Cu2Sb-type MnAlGe [P4/nmm], (001) surface, 17.5 Å film by PET-OMat-S (machine-learned potential) => surface energy per unit area 1.11 J m⁻²
HfTiO4 [I-4m2], (100) surface, 7.8 Å film by optB88-vdW (remark: doubtful: it includes the strain energy of another functional's geometry) => surface energy per unit area 0.96 J m⁻²
orthorhombic Si₂TaTi(100) slab [Immm], 5.4 Å thick film by DFT (LDA) (remark: doubtful: it includes the strain energy of another functional's geometry) => surface energy per unit area 2.44 J m⁻²
orthorhombic N₄Ta₃W(100) slab [Imm2], 7.3 Å thick film by DFT (r2SCAN) => surface energy per unit area 2.94 J m⁻²
orthorhombic Al₂CoNi(110) slab [Pmm2], 6.5 Å thick film by PET-OMat-S (machine-learned potential) => surface energy per unit area 1.30 J m⁻²
PtPdGeSi [Pmc21], (110) surface, 9.3 Å film by DFT-PBEsol => surface energy per unit area 1.18 J m⁻²
orthorhombic CoMn₂O₃(001) slab [Immm], 17.8 Å thick film by DFT-PBEsol => surface energy per unit area 1.41 J m⁻²
NaBiTe2 [R-3m], (11-20) surface, 9.0 Å film by DFT-PBE => surface energy per unit area 0.27 J m⁻²